rev-vdW-DF2 predicts that the GeHfO3 (11-20) surface (space group R3m, No. 160) (11.5 Å thick film) has a conduction band minimum below the vacuum level of 2.94 eV.
HSE12 gives the Cd5S4Te (100) surface (space group I-4m2, No. 119) (8.5 Å thick film) a conduction band minimum below the vacuum level of 3.77 eV.